First-principles data

We ran GGA-PBEsol on D022 VAl₃ (under biaxial strain of +1.2% in the (001) plane) and found that its density of states within about 0.2 eV of the Fermi level is 0.258 states/eV per atom, its mean Fermi velocity is 1.949 10⁵ m/s, its energy relative to the unstrained cell is 3.934 meV/atom and its mean in-plane stress, positive in tension is 3.606 GPa. When beta-MgPd3 (Pm-3m) is calculated with PBEsol+SOC, the density of states within about 0.2 eV of the Fermi level is 0.979 states/eV per atom. When GaAlB2As4 (Pmm2) is calculated with r²SCAN (remark: doubtful), the density of states within about 0.2 eV of the Fermi level is 0.350 states/eV per atom. We ran MS2 on the Ti-Co-Al compound Ti₂CoAl (P4/mmm) and found that its density of states within about 0.2 eV of the Fermi level is 0.903 states/eV per atom, its mean Fermi velocity is 2.486 10⁵ m/s, its spin polarisation near the Fermi level is 12.61 % and its largest spin moment on one atom is 1.079 μB. When Ga₂B₂N₃P (Pmm2) is calculated with LDA, the density of states within about 0.2 eV of the Fermi level is 0.207 states/eV per atom. We ran GGA-PBE on Cd5Se2Te3 (C2/m) (remark: doubtful) and found that its density of states within about 0.2 eV of the Fermi level is 0.329 states/eV per atom. We ran GGA-PBEsol on platinum palladium silicide (Pt₃PdSi₄) (Pm) (+0.75% [100] uniaxial strain) and found that its density of states within about 0.2 eV of the Fermi level is 0.237 states/eV per atom, its energy relative to the unstrained cell is 0.436 meV/atom and its uniaxial stress, positive in tension is 1.281 GPa. When the Rh-Co compound RhCo (P-6m2) (under biaxial strain of -1.2% in the (10-10) plane) is calculated with rSCAN, the density of states within about 0.2 eV of the Fermi level is 0.775 states/eV per atom, the mean Fermi velocity is 4.609 10⁵ m/s, the spin polarisation near the Fermi level is -46.69 % and the largest spin moment on one atom is 2.072 μB. When the In-Bi compound InBi (P4/nmm) (+2.4% [001] uniaxial strain) is calculated with GGA-PBEsol, the density of states within about 0.2 eV of the Fermi level is 0.253 states/eV per atom, the mean Fermi velocity is 6.764 10⁵ m/s, the energy relative to the unstrained cell is 0.722 meV/atom and the uniaxial stress, positive in tension is 0.463 GPa. When CoCuAl3 (P3m1) (-1% biaxial strain in the (11-20) plane) is calculated with GGA-PBEsol, the density of states within about 0.2 eV of the Fermi level is 0.274 states/eV per atom, the energy relative to the unstrained cell is 2.605 meV/atom and the mean in-plane stress, positive in tension is -3.038 GPa. When the Ag-Cu-Ni-Sn compound Ag₂Cu₃NiSn₂ (Amm2) is calculated with LDA, the density of states within about 0.2 eV of the Fermi level is 0.393 states/eV per atom. We ran GGA-PBE on PdFe (Pm-3m) (on the lattice of CoFe) and found that its density of states within about 0.2 eV of the Fermi level is 1.272 states/eV per atom, its spin polarisation near the Fermi level is -85.91 % and its largest spin moment on one atom is 2.836 μB. Measurements on unstrained PdFe (CuAuI type, P4/mmm) find an ordered moment of 2.85 μB (for Fe). We ran GGA-PBEsol on PdNiSi (P-62m) and found that its density of states within about 0.2 eV of the Fermi level is 0.233 states/eV per atom. We ran GGA-PBE on lithium bismuth niobium sulfide (Li₂BiNbS₆) (R-3) (in the Li₂TaNbS₆ lattice) and found that its density of states within about 0.2 eV of the Fermi level is 0.655 states/eV per atom. We ran PBE+SOC on zirconium titanium vanadium carbide (ZrTi₂VC₄) (Pmmm) (under biaxial strain of -2.4% in the (001) plane) and found that its density of states within about 0.2 eV of the Fermi level is 0.310 states/eV per atom. When WMo4 (Fmmm) (+1.8% shear strain between [001] and [010]) is calculated with GGA-PBEsol, the density of states within about 0.2 eV of the Fermi level is 0.599 states/eV per atom, the energy relative to the unstrained cell is 2.432 meV/atom and the shear stress is 2.797 GPa. When Hf2Ta3C5 (C2/m) (-3% uniaxial strain along [010]) is calculated with AM05, the density of states within about 0.2 eV of the Fermi level is 0.275 states/eV per atom. When MoNbO4 (Cmmm) (at 4 GPa) is calculated with GGA-PBE, the density of states within about 0.2 eV of the Fermi level is 0.605 states/eV per atom. We ran LDA on the Pd-Ni compound PdNi (Pm-3m) and found that its density of states within about 0.2 eV of the Fermi level is 1.699 states/eV per atom, its mean Fermi velocity is 2.627 10⁵ m/s, its spin polarisation near the Fermi level is -53.09 % and its largest spin moment on one atom is 0.730 μB. We ran r²SCAN on Hf₂CN (Pmmn) (under biaxial strain of -2.4% in the (100) plane) and found that its density of states within about 0.2 eV of the Fermi level is 0.198 states/eV per atom. We ran RPBE on MnFePd3Ni3 (Amm2) and found that its density of states within about 0.2 eV of the Fermi level is 0.712 states/eV per atom, its spin polarisation near the Fermi level is -52.47 % and its largest spin moment on one atom is 3.749 μB. When the Pd-Ga-Sn compound Pd₃Ga₂Sn₂ (Cm) is calculated with GGA-PBE, the density of states within about 0.2 eV of the Fermi level is 0.418 states/eV per atom. We ran GGA-PBEsol on Hf5CN4 (R-3m) (+3% biaxial strain in the (0001) plane) and found that its density of states within about 0.2 eV of the Fermi level is 0.303 states/eV per atom. We ran PW91 on the Ni-Co-Al compound NiCoAl (F-43m) (under biaxial strain of -2.25% in the (001) plane) and found that its density of states within about 0.2 eV of the Fermi level is 1.550 states/eV per atom, its mean Fermi velocity is 1.677 10⁵ m/s, its spin polarisation near the Fermi level is -65.39 % and its largest spin moment on one atom is 0.729 μB.